First-principles data

Ti2Ta4N3 [C2/m] / DFT-PBEsol / theoretical density: 12.55 g/cc / nearest-neighbor distance averaged over all atoms: 2.108 Å / unit-cell parameter a: 5.173 Å / cell length b: 9.103 Å / unit-cell edge length c: 4.845 Å / lattice angle β of the conventional cell: 91.69 deg
GeCTe4 [C2], external pressure of 3 GPa / DFT-PBE / theoretical density: 5.985 g/cc / nearest-neighbor distance averaged over all atoms: 2.302 Å / shortest bond length from Ge to its first coordination sphere: 2.623 Å / longest Ge–X distance (X = first-shell neighbor): 2.771 Å / volume change: -22.66 %
BiCsO3 [Pm-3m], -2.4% [001] uniaxial strain / DFT-PBEsol / theoretical density: 8.049 g/cc / nearest-neighbor distance averaged over all atoms: 2.327 Å / shortest bond length from Bi to its first coordination sphere: 2.119 Å / longest Bi–X distance (X = first-shell neighbor): 2.179 Å / mean transverse normal strain: 0.364 %
SnHf2Pb3O9 [P4mm] / DFT-PBEsol / theoretical density: 9.816 g/cc / nearest-neighbor distance averaged over all atoms: 2.139 Å / unit-cell parameter a: 4.110 Å / avg. NN distance at the Hf site (6 neighbors): 2.074 Å
Ga2MoB2 [Imm2] / DFT-PBEsol / theoretical density: 6.951 g/cc / nearest-neighbor distance averaged over all atoms: 2.029 Å / unit-cell parameter a: 3.200 Å / cell length b: 6.934 Å / unit-cell edge length c: 5.534 Å / avg. NN distance at the Ga site (7 neighbors): 2.420 Å
HgCd4S5 [P63mc] / DFT-PBEsol / theoretical density: 5.391 g/cc / nearest-neighbor distance averaged over all atoms: 2.529 Å / unit-cell parameter a: 4.139 Å / unit-cell edge length c: 33.66 Å; vs lab value: HgCd4S5 (phase not stated): density 5.492 g/cm³ (orthorhombic, calculated from X-ray cell)
Hf3O [R-3c] / DFT-PBE / theoretical density: 13.15 g/cc / nearest-neighbor distance averaged over all atoms: 2.256 Å / unit-cell parameter a: 5.597 Å / avg. NN distance at the Hf site (2 neighbors): 2.256 Å
W2Al [Fmmm] / DFT-PBEsol / theoretical density: 14.24 g/cc / nearest-neighbor distance averaged over all atoms: 2.679 Å / unit-cell parameter a: 3.151 Å / cell length b: 4.477 Å / unit-cell edge length c: 13.05 Å / avg. NN distance at the Al site (8 neighbors): 2.708 Å
Al5Co3Ru2 [P-6m2] / DFT-PBE / theoretical density: 6.211 g/cc / nearest-neighbor distance averaged over all atoms: 2.561 Å / unit-cell parameter a: 2.718 Å / unit-cell edge length c: 21.47 Å / avg. NN distance at the Al site (12 neighbors): 2.760 Å
Hg2Na4SbAs [Amm2] / DFT-PBE / theoretical density: 5.365 g/cc / nearest-neighbor distance averaged over all atoms: 3.051 Å / unit-cell parameter a: 5.777 Å / cell length b: 9.037 Å / unit-cell edge length c: 8.180 Å / avg. NN distance at the Hg site (4 neighbors): 2.928 Å
Ta2YTiO8 [C2] / DFT-PBE / theoretical density: 7.431 g/cc / nearest-neighbor distance averaged over all atoms: 1.966 Å / unit-cell parameter a: 6.832 Å / cell length b: 10.79 Å / unit-cell edge length c: 4.994 Å / lattice angle β of the conventional cell: 130.5 deg
Fe4AlZr [Pmma], magnetic moments reversed on every other (110) plane / DFT-PBEsol / theoretical density: 7.567 g/cc / nearest-neighbor distance averaged over all atoms: 2.417 Å
CuAgEu2Sb2 [P-6m2] / DFT-PBEsol / theoretical density: 8.229 g/cc / nearest-neighbor distance averaged over all atoms: 2.865 Å / unit-cell parameter a: 4.592 Å / unit-cell edge length c: 7.944 Å / avg. NN distance at the Sb site (3 neighbors): 2.651 Å
FeCdSb2S2 [Pm] / DFT (LDA) / theoretical density: 6.673 g/cc / nearest-neighbor distance averaged over all atoms: 2.382 Å / unit-cell parameter a: 5.209 Å / cell length b: 3.697 Å / unit-cell edge length c: 6.154 Å / lattice angle β of the conventional cell: 92.09 deg
Ga3P2As [P3m1] / DFT (LDA) / theoretical density: 4.691 g/cc / nearest-neighbor distance averaged over all atoms: 2.349 Å / unit-cell parameter a: 3.865 Å / unit-cell edge length c: 9.468 Å / avg. NN distance at the Ga site (4 neighbors): 2.367 Å
NbTaLi2O6 [C2/m] / DFT (LDA) / theoretical density: 5.587 g/cc / nearest-neighbor distance averaged over all atoms: 1.968 Å / unit-cell parameter a: 4.991 Å / cell length b: 9.523 Å / unit-cell edge length c: 9.863 Å / lattice angle β of the conventional cell: 103.3 deg